Calculated properties

Task: estimate the r2SCAN-D4//rev-vdW-DF2 result for Ga2(NiPr2)2H4(s) (hypothetical C2/c molecular crystal with 2 formula units in the primitive cell, packing taken from the Al analog) (remark: the same calculation in rev-vdW-DF2 missed its lab check on differences between like compounds; melting and decomposition are ignored; this method overstates metal-organics' vapor pressures, on average over tenfold; a very soft mode may overstate the entropy and pressure).
Answer: decadic logarithm of the saturation pressure p_sat in Pa at 25 °C -1.9, decadic logarithm of the saturation pressure p_sat in Pa at 100 °C 1.7, decadic logarithm of the saturation pressure p_sat in Pa at 150 °C 3.4, decadic logarithm of the saturation pressure p_sat in Pa at 200 °C 4.7 and T_subl at p_sat = 1 Torr 384 K